crystal, space group, functional, remark, result
Zr6AuSn, Pm-3, optB88-vdW, doubtful: it includes the strain energy of another functional's geometry, enthalpy of formation -0.37 eV/atom
CuAu-ordered GaAlN2, P-4m2, PET-OMAD-S (machine-learned potential), -, lowest zone-center optical phonon frequency (negative if imaginary) 246.0 1/cm; mean phonon thermal conductivity κ_ph at a temperature of 300 K 132.5 W/m-K; lattice thermal conductivity perpendicular to the c axis at 300 K 145.3 W/m-K; c-axis lattice thermal conductivity at 300 K 106.9 W/m-K; orientation-averaged phonon thermal conductivity at 300 K for isotopically pure material 141.2 W/m-K
In3As2Sb, I-4m2, DFT (PBEsol), -, elastic tensor component C44 30.74 GPa; Voigt-Reuss-Hill Poisson ratio ν_VRH 0.298; empirical-model Hv 3.579 GPa; polycrystalline longitudinal sound velocity 3.827 km/s; transverse wave speed c_T in a polycrystalline solid 2.052 km/s; elastic Debye temperature θ_D 218.9 K
Cu3Mn, R-3m, HSE06 hybrid DFT, not the ground state, theoretical E_g 0.00 eV